Ni in Fm-3m, W migration by the vacancy mechanism, path: the lowest for long-range travel, on Ni's site, paired with a vacancy of Ni by PBEsol (remark: the same calculation in RPBE missed its lab check) → lowest principal value of the saddle's elastic dipole less the ground state's orientation average (positive if it expands the crystal) -6.0 eV, middle principal value of the saddle's elastic dipole less the ground state's orientation average (positive if it expands the crystal) -1.6 eV, highest principal value of the saddle's elastic dipole less the ground state's orientation average (positive if it expands the crystal) 5.5 eV
aqueous-phase reaction Sr(C$_6$H$_4$O$_2$)(H$_2$O)$_6$ + H$_2$O → Sr(C$_6$H$_4$O$_2$)(OH)(H$_2$O)$_6$⁻ + H⁺, ligand, in any protonation state: catecholate by PBE0-D3(BJ)/SMD//B3LYP-D4 with no outer waters and a literature proton hydration energy (remark: the same calculation in ωB97M-V/SMD missed its lab check; the method's mean absolute error on like measurements is 4.1 log units) → pKa at 25 °C 18.3
wurtzite aluminium nitride in P6$_3$mc, B-O pair (B$_{\mathrm{Al}}$–O$_{\mathrm{N}}$), charge 0, Cs symmetry, atom: the defect's B, with 3 N as neighbours by r2SCAN → single-atom (Einstein) wavenumber (stiffest axis, with all other atoms held) 700 cm-1, single-atom (Einstein) wavenumber (middle axis, with all other atoms held) 698 cm-1, single-atom (Einstein) wavenumber (softest axis, with all other atoms held) 576 cm-1
iridium(IV) oxide in P4$_2$/mnm, Rh incorporated on the O sublattice (Rh$_{\mathrm{O}}$) by PBEsol on r²SCAN geometries (remark: not checked against measurements) → solution energy (against bulk Rh and O2) 6.52 eV
the reaction Al(Me-amd)Cl2* → Al(Me-amd)Cl* + Cl* on Al-terminated Ni2Al3(10-11), Me-amd: N,N'-dimethylacetamidinate by RPBE//rev-vdW-DF2 (remark: this method puts whole depositions too far uphill) → reaction energy (each species adsorbed separately) -0.68 eV
beta-trisilicon tetranitride, P-vacancy pair (P$_{\mathrm{Si}}$–V$_{\mathrm{N}}$), 3-coordinate N site, mean N–Si bond length 1.74 Å, spin-only moments 0 μB (charge +2) and 1 μB (charge +1) by r²SCAN + one-dimensional multiphonon theory with HSE06 coupling (remark: one charge is never the lowest (negative U); one vibration describes it poorly; such values missed their lab check badly, and real capture can be far faster) → direct multiphonon capture cross-section at 300 K (hole capture at charge +1) 1.9e-19 cm²
substitutional Sc impurity at a lattice site 5.2 Å beneath the (110) surface of Rh by BEEF-vdW on rescaled rev-vdW-DF2 geometries (remark: the same calculation in rev-vdW-DF2 missed its lab check on pure metals; run without spin, though it may be magnetic) → substitution energy (Sc taken from solid Sc, Rh returned to solid Rh) -2.22 eV
alpha-Al2O3 in R-3c, As on Al's site, net spin 1 μB at charge -3 and 0 μB at charge -4, in a metastable form at charge -4 by HISS + one-dimensional multiphonon theory with HSE06 coupling (remark: one charge is never the lowest (negative U); an unsure charge correction; the repulsion is overstated; depends on where the coupling is taken; such values missed their lab check badly, and real capture can be far faster) → direct multiphonon capture cross-section at 300 K (electron capture at charge -3) 2.5e-22 cm²
zinc-blende gallium monophosphide, Si-Si pair (Si$_{\mathrm{Ga}}$–Si$_{\mathrm{Ga}}$), charge +1, spin 1/2, about C2v symmetry, nucleus: P with 4 Ga at 2.34 to 2.36 Å, 5.9 Å from the atom with the most spin, mean of 2 alike by HSE06 → net spin on the atom (in its Voronoi cell) 0.021 electrons, net s spin on the atom (in its PAW sphere) 0.004 electrons, net p spin on the atom (in its PAW sphere) 0.005 electrons, net d spin on the atom (in its PAW sphere) 0.002 electrons
SiH$_2$I$_2$* → SiH$_2$I* + I* on Co/Si-terminated CoSi$_2$(110) by harmonic transition-state theory on r²SCAN+rVV10//rev-vdW-DF2 (remark: the same calculation in rev-vdW-DF2 missed its lab check on barriers; it probably has a faster way to split) → log10 of the forward rate constant in s⁻¹ (200 °C) 9.3, log10 of the forward rate constant in s⁻¹ (300 °C) 9.9, log10 of the forward rate constant in s⁻¹ (400 °C) 10.3, log10 of the backward rate constant in s⁻¹ (300 °C, per site at unit coverages) -2.4, log10 of the reaction probability per collision from the gas (300 °C) 0.0
MoO$_2$Br$_2$* + Al* → MoO$_2$Br* + AlBr* on Mo(321) (5.4 Al/nm² precoverage), cell cross-section 1.11 nm^2 by RPBE//rev-vdW-DF2 → energy of the transition state less that on the clean surface, both relative to the gas 1.46 eV
AlHF adsorbed on Al/Ru-terminated RuAl(110) by RPBE//rev-vdW-DF2 (remark: the same calculation in rev-vdW-DF2 missed its lab check) → formation energy (against Al(s) and HF(g)) -3.11 eV
sphalerite (zinc monosulfide), Sn incorporated on the Zn sublattice (Sn$_{\mathrm{Zn}}$) by DD-RSH-CAM (remark: a charge may not be stable) → transition level above valence band (+2/+1) 2.14 eV, transition level below conduction band (+2/+1) 1.95 eV, transition level above valence band (+1/0) 2.30 eV, transition level below conduction band (+1/0) 1.80 eV
α-AlF3(01-12) at its fivefold site, ligand transfer F* + AlCl(CH3)2 → Cl* + AlF(CH3)2, which hands Cl to a top Al atom (originally bonded to 5 F), 1.92 nm² cell by ωB97M-V//r²SCAN+rVV10 (remark: not checked against measurements; the ligand ends on another atom) → reaction energy (from the separated reactants to the separated products) 0.10 eV
IrAl in Pm-3m, free-standing 2 nm diameter [111] nanowire, 122 atoms per repeat, as Al61Ir61, 300 K, current along the wire by PBEsol on rescaled r²SCAN geometries (remark: not checked against measurements) → ballistic conductance (Fermi level shifted by -0.2 eV) 8.04 G₀, ballistic conductance (Fermi level shifted by -0.1 eV) 7.82 G₀, ballistic conductance (Fermi level shifted by +0.1 eV) 12.6 G₀, ballistic conductance (Fermi level shifted by +0.2 eV) 14.9 G₀
Ge(110), with one H on each top Ge atom, etch step (*Ge)(*GeH)GeBr2 → the surface without it + GeBr2(g) (GeBr2 leaving; once the site has reacted with 1 HBr), 1.36 nm² cell by rev-vdW-DF2//r²SCAN+rVV10 (remark: r2SCAN+rVV10 missed its lab check on barriers) → activation barrier 0.53 eV, reverse barrier (from the adsorbed products) 0.84 eV, overall barrier (largest rise from any state to a later one, desorption included) 0.63 eV
H$_2$ on Si-precovered (14.8 nm⁻²), Si-terminated Mo$_3$Si(110), cell cross-section 1.35 nm^2 by r²SCAN+rVV10//rev-vdW-DF2 (remark: the same calculation in rev-vdW-DF2 missed its lab check on clean surfaces; the layer has a lower arrangement that the search missed) → adsorption energy (negative if bound) -0.06 eV
amorphous GaZnO_x (Ga/Zn = 2/1), O atom (bonded to 3 Ga; 3.38 Å from the defect) at an O vacancy holding one H (charge +1; as H on metal; the missing O was bonded to 2 Ga and 1 Zn; nearest metals Ga at 1.7 Å, Zn at 1.8 Å, Ga at 3.0 Å, Zn at 3.3 Å and Ga at 3.5 Å) by r2SCAN (remark: such values missed their lab check; a learned potential made the glass) → quadrupole coupling C_Q of ¹⁷O 5.97 MHz, field-gradient asymmetry η 0.45
oxidation of the Si-Ge bond in the SiGe cluster model Si(GeH$_3$)(SiH$_3$)(OH)-GeH$_3$ by aqueous peracetic acid, multistep oxidation in 1 M etchant with 3 extra explicit solvent waters by PBE0-D3(BJ)/SMD//B3LYP-D4 (remark: this method missed its lab check) → Gibbs energy of the reactant complex relative to the separated reactants (25 °C) 15.5 kJ/mol, Gibbs energy of the first transition state relative to the separated reactants (Si-O forms and 2 H transfers, 25 °C) 73.9 kJ/mol, Gibbs energy of the intermediate relative to the separated reactants (adduct, 25 °C) 72.3 kJ/mol, Gibbs energy of the second transition state relative to the separated reactants (Ge-O forms, Si-Ge breaks and O-O breaks, 25 °C) 78.0 kJ/mol
ZrO$_2$ (polar orthorhombic, No. 29) doped with Nb on 6.25% of cation sites and N on 3.12% of anion sites, fully relaxed, one Zr$_{30}$Nb$_2$O$_{62}$N$_2$ SQS, uniform switching through the tetragonal P4_2/nmc structure by r²SCAN+rVV10 → volume per cation site (at the transition state) 33.89 Å³, calculated band gap (at the transition state) 3.62 eV
pentamolybdenum trisilicide in I4/mcm, W$_5$Si$_3$-type crystal, [1-11] shear loading on (110), cell otherwise free to relax by r2SCAN → distance between the Mo-Si neighbours that the load stretches most (at 17.5% shear strain) 2.779 Å, distance between the Mo-Si neighbours that the load stretches most (at 21% shear strain) 2.872 Å, distance between the Mo-Si neighbours that the load stretches most (at 24.5% shear strain) 3.026 Å, distance between the Mo-Si neighbours that the load stretches most (at 26.2% shear strain) 3.148 Å
a-In–Ga–Zn–O with cation ratio In:Ga:Zn = 2:3:1, Ga atom (neighbours O at 1.91, 1.94, 1.95 and 2.01 Å; H at 1.65 Å; nearest metal In at 2.87 Å; 1.65 Å from the defect) at an O vacancy with one H 2.0 Å away (charge -1; as H on metal; the missing O was bonded to 1 In and 2 Ga; the metals nearest to the vacant site are In at 1.5 Å, Ga at 2.0 Å, Ga at 2.6 Å, Zn at 3.3 Å and Ga at 3.4 Å) by r2SCAN (remark: such values missed their lab check; a learned potential made the glass; it may ionize in a larger cell; metals trap two of the electrons, and in HSE06 such forms are almost never as stable as charge +1) → quadrupole coupling C_Q of ⁷¹Ga -12.6 MHz, field-gradient asymmetry η 0.83
reaction [Ta(C$_3$H$_2$O$_4$)(C$_3$H$_3$O$_4$)(OH)$_2$(H$_2$O)](aq) ⇌ [Ta(C$_3$H$_2$O$_4$)(C$_3$H$_3$O$_4$)(OH)$_3$]⁻(aq) + H⁺(aq), ligand, in any protonation state: malonate by r²SCAN-D4/SMD//B3LYP-D4 with no outer waters and a literature proton hydration energy (remark: the same calculation in ωB97M-V/SMD missed its lab check; the method's mean absolute error on like measurements is 4.0 log units) → pKa at 25 °C -5.1
gas-phase protolysis Cu(acac)2 + CH3CH(CH3)OH → Cu(CH3CH(CH3)O)(acac) + Hacac, Hacac: acetylacetone (enol), acac: acetylacetonate by ωB97X-D3(BJ) → reaction entropy at 298 K and 1 bar 22.9 J/(mol K), zero-point contribution to the reaction enthalpy -0.6 kJ/mol
amorphous InGaZnO$_4$ with 6.9 OH/nm², gain peak (mostly the O-H stretch of hydrogen-bonded OH bonded to Ga and In; the lower in wavenumber of 2 such) in the infrared difference spectrum (after less before, reacting groups only, field normal to the surface, 20 cm-1 line width) of the step O-H* + O-WF5* → (O)2WF4* + HF (earlier: WF6 binds at O-H and loses F as HF), supercell cross-section 1.2 nm² by r²SCAN+rVV10 (remark: such values missed their lab check in r2SCAN+rVV10; one small patch, and a learned potential made the glass; the product may have lower forms) → harmonic wavenumber 3180 cm-1
bare W(110), Br atom (in Br2Ti; bonded to Ti, and to W of the surface; one of 2 alike) of reacted TiBr4 (split into Br2Ti (on W) and 2 × Br (on W)), coverage 0.88 per nm² by PBEsol ΔSCF on r²SCAN+rVV10 geometries (remark: its lab check passed, but had no case like this; other products may be lower) → core-level Br 3d5/2 binding energy (from the Fermi level, calibrated to one measured line) 69.37 eV
sodium interstitial in amorphous Zr$_{41}$Si$_{11}$N$_{48}$, initial guess: largest voids, structure relaxed, mean across sites by RPBE on r²SCAN geometries (remark: the same calculation in r2SCAN missed its lab check; a learned potential made the glass; other atoms move most in some hops; single hops understate the barrier to diffusion) → barrier of the easiest single hop 1.38 eV, solution energy at the easiest hop's saddle (against bulk Na) 1.92 eV
amorphous In-Zn oxide (In:Zn = 1:5), O atom (bonded to 2 In and 2 Zn; 3.45 Å from the defect) at an O vacancy holding one H (charge +1; as H on metal; the missing O was bonded to 4 Zn; nearest metals Zn at 1.9 Å, Zn at 1.9 Å, Zn at 2.1 Å, Zn at 2.6 Å and Zn at 3.2 Å) by LAK on r²SCAN geometries (remark: such values missed their lab check; a learned potential made the glass) → quadrupole coupling C_Q of ¹⁷O 2.13 MHz
*SiFCH3 → *SiCH3 + *F over Pt(111) by r²SCAN+rVV10//rev-vdW-DF2 (remark: not checked against measurements) → reaction energy (each species adsorbed separately) 1.49 eV
bare GaN(10-10), surface Ga atom (bonded to H and 3 N; 0.1 Å above the adsorbate-free surface's top heavy atom; one of 2 alike) beside reacted Si2H6 (split into H4Si2 (on N) and 2 × H (on Ga)), coverage 1.01 per nm² by r²SCAN+rVV10 (remark: other products may be lower) → bond length Ga-H 1.55 Å, shortest bond length Ga-N 1.94 Å, longest bond length Ga-N 2.04 Å
Cu(P(CH3)3)Cp adsorbed on Al-terminated θ-CuAl2(001) precovered with 16.4 H per nm², cell cross-section 1.83 nm^2 by rev-vdW-DF2 (remark: may include a further rebuilding of the surface) → net Bader charge on the adsorbate -0.69 e, work function change on adsorption -1.22 eV, highest harmonic wavenumber of the adsorbate 3137 cm-1
clean p(2×2)-reconstructed Si$_{0.5}$Ge$_{0.5}$(100) surface with asymmetric dimers, Cl atom (in Cl3Si; bonded to Si; one of 3 alike) of reacted SiCl4 (split into Cl3Si (on Ge) and Cl (on Si)), coverage = 0.82/nm2 by PBEsol ΔSCF on r²SCAN+rVV10 geometries (remark: its lab check passed, but had no case like this; one random arrangement of the alloy; other products may be lower) → core-level Cl 2p3/2 binding energy (from the vacuum level of the adsorbate-free surface, calibrated to one measured line) 204.63 eV